{"compound": "Li1 Mg2 Sn1", "space_group": "Cm", "system": "(010) surface, 5.0 Å film", "method": "DFT-PBEsol", "remark": "doubtful: it includes the strain energy of another functional's geometry", "surface formation energy [J m-2]": 0.7}
{"compound": "Hf2ZrCN2", "space_group": "I4mm", "system": "(110) surface, 9.1 Å film", "method": "DFT-PBEsol", "surface formation energy [J m-2]": 1.7}
{"compound": "As1 Ga1 In1 Sb1", "space_group": "R3m", "system": "(11-20) surface, 4.4 Å film", "method": "RPBE", "remark": "doubtful: it includes the strain energy of another functional's geometry", "surface formation energy [J m-2]": 0.2}
{"compound": "HfNbC2", "space_group": "R-3m", "system": "(11-20) surface, 6.4 Å film", "method": "DFT-PBE", "surface formation energy [J m-2]": 3.3}